## O10 Pa1 U4 (space group I4/m)
r2SCAN+U results
net moment: 0.60 μB/atom

## Ga2 Ti1 V1 (space group P4/mmm)
DFT (r2SCAN) results
net moment: 0.00 μB/atom

## C1 Cr2 Ga1 (space group R-3m)
DFT (r2SCAN) results
net moment: 0.00 μB/atom

## Fe2 Mn1 Pd5 (space group Pbam)
DFT (r2SCAN) results
net moment: 0.00 μB/atom

## Y5Ir (space group C2/m)
DFT (r2SCAN) results
net moment: 0.00 μB/atom

## In3 Mn1 Rh4 (space group P4/mmm)
DFT (r2SCAN) results
net moment: 0.59 μB/atom

## Ba4SnSbO (space group Cmcm)
r2SCAN+rVV10 results
net moment: 0.12 μB/atom

## Cu2 F8 Na1 Tl1 (space group I422)
r2SCAN+U results
net moment: 0.00 μB/atom

## Al2 Pd1 V1 (space group P4/mmm)
DFT (r2SCAN) results
net moment: 0.00 μB/atom

## Mn2 Pd8 S1 (space group P4/mmm)
DFT (r2SCAN) results
net moment: 0.83 μB/atom

## Ba1 Cr1 N3 (space group Cmcm)
DFT (r2SCAN) results
net moment: 0.20 μB/atom

## Ni15PdZn4 (space group P4/mmm)
DFT (r2SCAN) results
net moment: 0.38 μB/atom

## Gd6Mg23C (space group Fm-3m)
DFT (r2SCAN) results
net moment: 0.00 μB/atom

## Cu2NiInS4 (space group I-42m)
DFT (r2SCAN) results
net moment: 0.00 μB/atom

## Ir1 Li2 O6 Tl2 (space group C2/m)
DFT (r2SCAN) results
net moment: 0.09 μB/atom

## Cu2 Mn1 Pd3 (space group Cmmm)
DFT (r2SCAN) results
net moment: 0.00 μB/atom

## Cl6 Mn1 Na2 Sr1 (space group R3)
r2SCAN+U+rVV10 results
net moment: 0.50 μB/atom

## Ca1 Co1 Ge2 Rh1 (space group I-4m2)
DFT (r2SCAN) results
net moment: 0.00 μB/atom

## C16H20CoN14S2 (space group P-1)
r2SCAN+rVV10 results
net moment: 0.06 μB/atom

## Cu2 Fe1 Li3 O6 (space group C2/m)
r2SCAN+U results
net moment: 0.00 μB/atom

## Br6 K1 Sr1 U1 (space group P-31c)
r2SCAN+U results
net moment: 0.33 μB/atom

## Bi3CoO7 (space group Ama2)
r2SCAN+U results
net moment: 0.00 μB/atom

## Na2VO(SO4)2 (space group P212121)
r2SCAN+U results
net moment: 0.07 μB/atom

## HfTiFe4 (space group F-43m)
DFT (r2SCAN) results
net moment: 1.19 μB/atom

## Cr1 O5 Ta1 (space group Pnma)
r2SCAN+U results
net moment: 0.14 μB/atom

## Ba2 Mn1 Pd3 Sb4 (space group P-4m2)
r2SCAN+rVV10 results
net moment: 0.00 μB/atom

## Bi2 Eu3 Na3 Sb1 (space group P-62m)
r2SCAN+rVV10 results
net moment: 0.00 μB/atom

## Cd5 Li1 Zr2 (space group I4/mmm)
DFT (r2SCAN) results
net moment: 0.00 μB/atom

## Li1 Mo2 O11 P2 (space group P21/m)
r2SCAN+U results
net moment: 0.03 μB/atom

## C1 Ga4 Mn8 N3 (space group P-3m1)
DFT (r2SCAN) results
net moment: 0.00 μB/atom

## Ce1 O1 Sb1 Zn1 (space group P4/nmm)
DFT (r2SCAN) results
net moment: 0.25 μB/atom

## Al3 Sb1 Zr12 (space group Pmmm)
DFT (r2SCAN) results
net moment: 0.15 μB/atom